Simulation summary

r2SCAN+D4 gives BIO2F2 (space group Cc) a principal component of the electric field gradient at the iodine nucleus of -191.02 10²¹ V/m², an EFG asymmetry parameter η at I of 0.24 and a highest ¹²⁷I NQR frequency of 942.4 MHz.